| Crystal | Symmetry | Method | Cell volume per atom [Å^3/atom] |
|---|---|---|---|
| RbPbInBr6 | P-31c | r2SCAN+rVV10 | 37.4 |